Computed values

Hf₂RhIn in P4/mmm by DFT (r2SCAN) (remark: the magnetic order is undecided) -> magnetization M 0.15 μB/atom
Mg₂In₂Se₄S in P-3m1 by HSE06+D3 -> magnetization M 0.00 μB/atom
Sr3MgZr4(AsO4)8 in Cm by r²SCANh -> magnetization M 0.00 μB/atom
AgIrS₂ in P2₁/m by DFT (r2SCAN) -> magnetization M 0.00 μB/atom